Relaxed structures from a DFT study of Nb on Si's site at the Si core of the 30° Shockley partial in SiC (F-43m)

They can include metastable forms and reference structures, such as a clean host or a free molecule. Learned potentials proposed many of the starting structures, and made any amorphous part.

The defect in the dipole's cell (C288NbSi287, charge -1, net moment 1.9 μB), relaxed in r2SCAN:
576
Lattice="16.4965 -15.1155 0.7512 15.6266 15.1155 -0.6638 0 0 12.3218" pbc="T T T"
C 9.609 7.227 -0.283
Si 20.339 5.346 -0.167
C 20.321 7.226 -0.171
Si 11.407 7.846 -0.195
Si 22.091 7.861 -0.224
C 11.429 9.74 -0.176
Si 13.272 2.822 -0.096
C 13.224 4.707 -0.148
C 18.572 4.713 -0.127
Si 15.003 5.334 -0.127
C 14.988 7.222 -0.136
Si 16.767 7.849 -0.13
C 16.773 9.736 -0.103
Si 13.223 10.37 -0.109
Si 18.55 10.361 -0.121
C 18.573 12.247 -0.067
Si 11.668 0.299 0.04
C 13.28 12.265 -0.034
Si 15.076 12.898 -0.016
C 9.974 -0.363 0.116
C 24.132 -2.816 0.234
Si 9.99 -2.251 0.232
Si 20.612 -2.192 0.157
Si 8.253 -4.813 0.371
Si 24.273 -4.703 0.353
C 8.274 -2.994 0.365
C 6.463 -5.39 0.457
Si 4.709 -2.234 0.551
Nb 26.094 -2.145 0.649
C 4.737 -0.337 0.662
Si 3.051 0.319 0.749
C 31.687 -0.32 0.852
Si 29.933 0.323 0.91
C 3.239 2.21 0.918
C 26.343 -0.119 1.044
Si 5.061 2.821 0.977
C 5.099 4.713 1.058
Si 26.527 2.899 1.151
C 26.546 4.772 1.179
Si 6.907 5.32 1.186
Si 8.709 7.876 1.228
C 7.369 -0.501 1.263
C 8.786 2.145 1.317
C 24.744 2.376 1.273
C 10.526 4.701 1.322
Si 22.993 5.391 1.292
C 22.982 7.259 1.3
Si 10.567 2.809 1.381
Si 21.27 2.845 1.4
C 15.903 4.709 1.421
C 21.235 4.729 1.365
Si 12.316 5.33 1.375
Si 17.677 5.337 1.413
C 12.307 7.221 1.359
C 17.658 7.223 1.405
Si 14.094 7.849 1.401
Si 19.432 7.849 1.38
C 14.11 9.742 1.43
C 19.432 9.731 1.401
Si 15.896 10.369 1.448
C 23.092 -0.303 1.484
Si 19.598 0.318 1.543
C 14.18 2.193 1.467
C 19.515 2.204 1.46
Si 15.951 2.823 1.468
C 15.942 12.261 1.513
Si 17.726 12.895 1.501
C 12.524 -0.326 1.618
C 17.842 -0.319 1.576
Si 9.003 0.27 1.572
Si 14.28 0.308 1.579
Si 24.716 0.569 1.642
C 14.402 -12.896 1.703
Si 16.187 -12.269 1.679
C 16.232 -10.38 1.737
Si 18.018 -9.754 1.746
Si 16.218 -4.719 1.738
C 16.168 -2.835 1.685
Si 12.61 -2.209 1.707
Si 17.936 -2.204 1.677
Si 23.294 -2.163 1.748
Si 12.691 -9.731 1.788
C 12.69 -7.852 1.803
C 18.03 -7.865 1.766
Si 14.465 -7.228 1.77
Si 19.817 -7.24 1.797
C 19.803 -5.35 1.775
C 14.444 -5.347 1.755
Si 10.888 -4.732 1.82
Si 21.588 -4.718 1.816
C 10.854 -2.852 1.783
C 21.527 -2.826 1.751
Si 7.361 -2.302 1.845
C 23.416 -7.885 1.91
Si 9.135 -7.244 1.902
C 9.124 -5.377 1.914
C 25.219 -5.316 1.941
Si 5.577 -4.763 2.012
C 5.592 -2.891 2.041
Si 27.036 -4.73 2.108
Si 5.8 0.275 2.118
C 27.169 -2.845 2.289
Si 28.934 -2.204 2.293
C 2.194 -0.325 2.283
Si 0.448 0.317 2.335
C 29.043 -0.306 2.438
C 5.99 2.154 2.508
Si 27.319 0.38 2.556
C 27.392 2.265 2.678
Si 25.66 5.393 2.741
Si 7.819 2.746 2.78
Si 23.885 2.963 2.84
C 7.814 4.665 2.762
C 23.874 4.812 2.826
Si 9.608 5.322 2.834
C 9.61 7.231 2.797
C 22.163 2.228 2.943
C 13.221 4.704 2.932
Si 20.341 5.349 2.913
C 14.989 7.222 2.944
C 20.324 7.231 2.909
Si 11.408 7.85 2.886
Si 22.094 7.869 2.856
C 11.43 9.744 2.91
Si 22.221 0.335 3.038
C 11.482 2.183 2.963
C 16.855 2.197 3.018
Si 13.266 2.816 2.986
Si 18.617 2.83 2.995
C 18.574 4.715 2.952
Si 15.002 5.333 2.954
Si 16.77 7.85 2.95
C 16.781 9.74 2.977
Si 13.226 10.372 2.975
Si 18.561 10.367 2.959
C 18.605 12.259 3.012
C 15.19 -0.322 3.123
C 20.484 -0.309 3.11
Si 11.586 0.302 3.132
Si 16.943 0.311 3.103
C 13.298 12.266 3.068
Si 15.079 12.898 3.078
C 17.062 -12.902 3.208
Si 18.859 -12.273 3.217
C 13.509 -2.84 3.246
C 18.845 -2.833 3.243
Si 15.269 -2.206 3.214
C 9.791 -0.343 3.216
Si 13.539 -12.248 3.269
C 13.573 -10.363 3.313
C 18.907 -10.383 3.287
Si 20.704 -9.761 3.339
Si 15.35 -9.742 3.287
C 15.356 -7.857 3.306
Si 17.136 -7.232 3.303
C 11.785 -5.355 3.346
C 17.118 -5.347 3.287
Si 13.552 -4.721 3.296
Si 18.898 -4.718 3.299
Si 9.945 -2.218 3.316
Si 20.615 -2.194 3.255
C 10.031 -7.86 3.417
C 20.723 -7.864 3.352
Si 11.802 -7.231 3.356
Si 22.518 -7.235 3.423
C 22.523 -5.325 3.383
Si 24.321 -4.669 3.447
C 24.345 -2.739 3.373
C 6.455 -5.372 3.538
Si 8.218 -4.733 3.457
C 8.18 -2.816 3.456
Si 4.772 -2.242 3.627
C 4.95 -0.349 3.718
Si 26.203 -2.173 3.751
Si 3.151 0.304 3.812
C 31.666 -0.32 3.941
Si 29.92 0.326 4.003
Si 24.768 0.54 3.984
C 3.263 2.199 3.992
C 26.422 -0.299 4.072
Si 5.076 2.811 4.05
C 5.106 4.709 4.131
Si 26.54 2.921 4.243
C 26.549 4.785 4.265
Si 6.909 5.32 4.262
Si 8.71 7.876 4.31
C 8.751 2.127 4.416
C 24.782 2.357 4.358
C 10.518 4.692 4.404
C 21.232 4.732 4.447
Si 22.989 5.397 4.382
C 12.306 7.217 4.438
C 22.98 7.262 4.382
C 14.182 2.192 4.544
C 19.51 2.206 4.541
Si 10.553 2.795 4.468
Si 15.952 2.822 4.546
Si 21.264 2.848 4.485
C 15.904 4.709 4.5
Si 12.313 5.324 4.455
Si 17.677 5.337 4.492
C 17.658 7.221 4.485
Si 14.095 7.846 4.481
Si 19.432 7.848 4.461
C 14.113 9.737 4.51
C 19.43 9.728 4.485
Si 15.899 10.367 4.528
C 23.191 -0.27 4.596
Si 14.283 0.306 4.64
Si 19.586 0.319 4.633
C 15.952 12.258 4.593
Si 17.733 12.895 4.575
C 12.531 -0.329 4.665
C 17.834 -0.318 4.661
C 14.403 -12.894 4.788
Si 16.186 -12.266 4.762
C 16.232 -10.377 4.818
Si 18.019 -9.748 4.827
C 18.033 -7.86 4.847
C 14.445 -5.345 4.838
Si 16.218 -4.718 4.82
C 10.855 -2.857 4.838
C 16.167 -2.834 4.768
C 21.574 -2.808 4.825
Si 12.609 -2.213 4.774
Si 17.934 -2.203 4.76
Si 23.365 -2.138 4.849
Si 8.931 0.262 4.824
Si 12.695 -9.726 4.871
C 12.692 -7.849 4.887
Si 14.467 -7.227 4.852
Si 19.823 -7.233 4.879
C 19.815 -5.341 4.855
Si 10.889 -4.735 4.887
Si 21.605 -4.702 4.897
C 23.418 -7.884 4.99
Si 9.135 -7.245 4.965
C 9.124 -5.38 4.96
C 25.222 -5.325 5.029
Si 5.574 -4.768 5.105
Si 7.339 -2.295 5.106
Si 27.028 -4.726 5.19
C 5.579 -2.9 5.154
C 27.072 -2.831 5.296
C 2.208 -0.323 5.328
Si 28.89 -2.207 5.36
Si 0.457 0.317 5.393
Si 5.723 0.292 5.372
C 29.012 -0.311 5.531
Si 27.255 0.344 5.626
C 5.957 2.178 5.606
C 7.341 -0.489 5.685
C 27.381 2.237 5.749
C 7.808 4.673 5.844
Si 25.653 5.395 5.823
Si 7.8 2.76 5.871
Si 23.893 2.913 5.906
C 23.878 4.785 5.9
Si 9.606 5.321 5.915
C 9.61 7.228 5.878
Si 22.09 7.862 5.938
C 11.499 2.183 6.041
C 22.159 2.229 6.017
C 13.225 4.704 6.01
C 18.571 4.714 6.033
Si 15.004 5.333 6.033
Si 20.338 5.347 5.995
C 14.99 7.22 6.023
C 20.321 7.227 5.99
Si 11.407 7.848 5.963
Si 16.769 7.847 6.031
C 11.429 9.743 5.982
Si 18.552 10.361 6.041
Si 22.251 0.345 6.101
C 16.851 2.196 6.099
Si 13.273 2.82 6.063
Si 18.614 2.83 6.076
C 16.776 9.734 6.058
Si 13.224 10.367 6.051
C 18.578 12.246 6.095
C 13.277 12.26 6.13
Si 15.076 12.897 6.148
C 15.171 -0.321 6.205
C 20.499 -0.304 6.173
Si 11.668 0.299 6.2
Si 16.931 0.31 6.184
C 17.068 -12.903 6.284
Si 13.531 -12.261 6.349
Si 18.864 -12.274 6.293
C 13.497 -2.836 6.326
C 18.854 -2.831 6.317
Si 15.26 -2.205 6.293
Si 20.629 -2.188 6.324
C 9.974 -0.364 6.277
C 13.568 -10.373 6.394
C 18.909 -10.384 6.362
Si 20.706 -9.766 6.415
Si 15.348 -9.746 6.369
C 15.356 -7.86 6.387
C 20.723 -7.869 6.431
Si 11.797 -7.227 6.437
Si 17.137 -7.232 6.384
C 11.775 -5.349 6.427
C 17.121 -5.347 6.366
Si 13.545 -4.718 6.377
Si 18.901 -4.717 6.378
Si 9.99 -2.251 6.393
C 10.021 -7.848 6.499
Si 22.517 -7.24 6.503
C 22.52 -5.332 6.466
Si 8.253 -4.813 6.532
Si 24.315 -4.68 6.532
C 8.274 -2.993 6.526
C 24.322 -2.757 6.472
C 6.463 -5.389 6.619
Si 4.712 -2.234 6.713
Si 26.15 -2.174 6.812
C 4.738 -0.337 6.824
Si 3.053 0.319 6.911
C 31.687 -0.321 7.013
C 26.306 -0.287 7.133
Si 29.931 0.318 7.07
C 3.24 2.21 7.08
Si 5.061 2.821 7.138
C 5.099 4.713 7.219
Si 26.522 2.896 7.311
C 26.543 4.768 7.34
Si 6.906 5.319 7.346
C 7.37 -0.501 7.424
C 24.751 2.348 7.427
Si 8.709 7.869 7.392
C 8.785 2.144 7.477
Si 10.567 2.807 7.541
C 10.526 4.698 7.482
C 21.233 4.73 7.527
Si 12.317 5.324 7.533
Si 22.991 5.39 7.455
C 12.309 7.212 7.512
C 22.981 7.258 7.462
Si 19.432 7.849 7.541
C 23.085 -0.307 7.646
C 14.179 2.193 7.628
C 19.512 2.205 7.62
Si 15.95 2.822 7.628
Si 21.267 2.846 7.561
C 15.903 4.709 7.582
Si 17.676 5.337 7.574
C 17.658 7.222 7.567
Si 14.095 7.845 7.56
C 14.112 9.736 7.588
C 19.432 9.73 7.563
Si 15.897 10.366 7.608
C 17.838 -0.319 7.735
Si 9.004 0.269 7.733
Si 14.279 0.307 7.739
Si 19.593 0.319 7.702
C 15.944 12.257 7.672
Si 17.727 12.893 7.661
Si 16.188 -12.271 7.841
C 16.165 -2.836 7.843
Si 17.932 -2.205 7.833
C 12.524 -0.326 7.779
Si 24.725 0.527 7.762
C 14.404 -12.902 7.865
C 16.232 -10.382 7.898
Si 18.019 -9.754 7.907
Si 12.689 -9.735 7.949
C 18.031 -7.865 7.927
Si 14.464 -7.23 7.93
C 14.443 -5.348 7.915
C 19.808 -5.348 7.935
Si 16.217 -4.719 7.897
C 10.854 -2.852 7.944
C 21.549 -2.823 7.905
Si 12.609 -2.21 7.867
Si 23.327 -2.16 7.923
C 12.689 -7.855 7.964
Si 19.82 -7.238 7.959
Si 10.887 -4.732 7.981
Si 21.594 -4.712 7.977
Si 7.362 -2.302 8.006
C 23.415 -7.887 8.072
Si 9.133 -7.243 8.064
C 9.123 -5.376 8.076
C 25.22 -5.334 8.11
Si 5.577 -4.762 8.174
C 5.593 -2.891 8.203
Si 27.028 -4.738 8.26
C 27.068 -2.841 8.332
Si 5.8 0.274 8.279
Si 28.887 -2.221 8.427
C 2.193 -0.327 8.443
Si 0.446 0.315 8.495
C 29.029 -0.324 8.589
Si 27.293 0.319 8.687
C 5.99 2.152 8.669
C 27.377 2.222 8.821
Si 7.818 2.743 8.941
C 7.813 4.66 8.923
Si 25.658 5.388 8.901
Si 23.887 2.946 8.995
C 23.874 4.8 8.983
Si 9.607 5.315 8.995
C 9.608 7.219 8.958
Si 11.409 7.833 9.036
Si 22.093 7.869 9.017
C 11.432 9.716 9.047
C 11.482 2.182 9.124
C 22.159 2.226 9.1
Si 13.266 2.816 9.147
C 13.22 4.703 9.093
C 18.573 4.715 9.113
Si 15.002 5.332 9.115
Si 20.34 5.349 9.074
C 14.988 7.221 9.105
C 20.323 7.231 9.071
Si 16.769 7.849 9.111
C 16.78 9.739 9.138
Si 13.22 10.361 9.129
Si 18.56 10.366 9.121
Si 22.211 0.332 9.193
C 16.854 2.197 9.179
Si 18.616 2.83 9.156
C 13.278 12.256 9.202
C 18.605 12.258 9.172
Si 15.068 12.894 9.225
C 15.189 -0.322 9.284
C 20.475 -0.312 9.266
Si 11.586 0.301 9.293
Si 16.941 0.31 9.263
C 17.062 -12.905 9.369
Si 13.528 -12.267 9.425
Si 18.858 -12.275 9.379
C 18.905 -10.385 9.448
Si 15.345 -9.749 9.448
C 17.114 -5.35 9.446
C 13.508 -2.841 9.406
C 18.834 -2.836 9.392
Si 15.268 -2.207 9.373
Si 20.6 -2.198 9.399
C 9.791 -0.343 9.378
C 13.565 -10.377 9.473
Si 20.702 -9.764 9.5
C 15.352 -7.863 9.466
C 20.719 -7.869 9.513
Si 11.801 -7.233 9.516
Si 17.133 -7.236 9.463
C 11.784 -5.357 9.506
C 22.516 -5.334 9.546
Si 13.551 -4.722 9.457
Si 18.892 -4.722 9.456
C 24.317 -2.754 9.542
Si 9.945 -2.218 9.478
C 10.029 -7.863 9.577
Si 22.514 -7.242 9.585
Si 8.218 -4.733 9.619
Si 24.311 -4.683 9.609
C 8.18 -2.816 9.618
C 6.455 -5.372 9.7
Si 4.771 -2.243 9.789
Si 26.176 -2.203 9.867
C 4.949 -0.349 9.879
Si 3.149 0.303 9.973
C 31.658 -0.324 10.098
Si 24.765 0.518 10.124
C 26.411 -0.331 10.242
Si 29.909 0.317 10.158
C 3.262 2.196 10.153
Si 5.075 2.808 10.211
C 5.103 4.704 10.292
Si 26.535 2.905 10.393
C 26.547 4.774 10.419
Si 6.906 5.314 10.423
C 24.778 2.336 10.514
Si 22.99 5.393 10.539
C 22.981 7.259 10.541
Si 8.704 7.862 10.469
C 8.751 2.125 10.577
Si 10.553 2.793 10.63
Si 21.264 2.846 10.644
C 10.518 4.69 10.566
C 21.232 4.73 10.607
Si 12.312 5.323 10.617
C 12.304 7.215 10.598
C 17.657 7.221 10.647
Si 14.092 7.846 10.642
Si 19.431 7.848 10.622
C 19.429 9.728 10.647
C 23.177 -0.279 10.743
C 14.182 2.193 10.706
C 19.509 2.204 10.701
Si 15.952 2.822 10.708
C 15.903 4.709 10.662
Si 17.677 5.336 10.654
C 14.109 9.738 10.669
Si 15.895 10.367 10.687
C 15.943 12.258 10.747
Si 17.728 12.895 10.733
C 12.531 -0.329 10.826
C 17.833 -0.32 10.821
Si 14.283 0.306 10.802
Si 19.584 0.317 10.792
C 14.397 -12.902 10.944
Si 16.181 -12.271 10.921
C 16.165 -2.836 10.928
Si 12.61 -2.213 10.935
Si 17.931 -2.205 10.917
C 16.228 -10.382 10.978
Si 18.015 -9.753 10.987
Si 12.691 -9.732 11.03
C 12.69 -7.853 11.046
C 18.027 -7.865 11.007
Si 14.464 -7.23 11.012
Si 19.815 -7.241 11.039
C 14.443 -5.348 10.998
C 19.801 -5.35 11.014
Si 10.889 -4.736 11.048
Si 16.216 -4.72 10.98
C 10.855 -2.858 10.999
C 21.519 -2.818 10.962
Si 23.29 -2.16 10.978
Si 8.931 0.261 10.985
Si 9.134 -7.247 11.125
C 9.124 -5.381 11.121
Si 21.584 -4.712 11.052
C 23.412 -7.895 11.151
C 25.212 -5.346 11.186
Si 5.573 -4.768 11.266
Si 27.033 -4.778 11.326
C 5.579 -2.901 11.315
C 27.121 -2.92 11.334
Si 7.338 -2.295 11.268
Si 28.891 -2.217 11.504
C 2.204 -0.324 11.487
Si 5.722 0.291 11.532
Si 0.452 0.315 11.551
C 29.01 -0.319 11.691
C 7.341 -0.49 11.846
Si 27.261 0.344 11.794
C 5.957 2.177 11.768
C 27.384 2.245 11.898
Si 7.799 2.759 12.032
C 7.808 4.671 12.005
Si 25.655 5.391 11.981
Si 23.891 2.912 12.063
C 23.878 4.783 12.056
Si 9.605 5.32 12.077
C 11.499 2.184 12.203
C 22.158 2.227 12.176
Si 18.615 2.828 12.237
C 20.499 -0.306 12.334
Si 16.933 0.309 12.346
Si 22.253 0.344 12.256
C 16.852 2.196 12.261
C 17.064 -12.905 12.443
C 15.173 -0.321 12.367
Si 13.53 -12.258 12.505
Si 18.861 -12.277 12.453
C 18.905 -10.389 12.522
Si 15.347 -9.746 12.529
C 15.354 -7.861 12.548
Si 17.134 -7.234 12.545
C 17.117 -5.349 12.528
Si 13.546 -4.719 12.538
Si 18.895 -4.72 12.539
C 13.498 -2.837 12.488
C 18.844 -2.834 12.478
Si 15.262 -2.205 12.455
C 13.569 -10.371 12.554
Si 20.701 -9.772 12.576
C 20.713 -7.88 12.591
Si 11.797 -7.228 12.597
C 22.491 -5.361 12.624
C 11.775 -5.35 12.588
C 10.022 -7.85 12.658
Si 22.504 -7.256 12.663
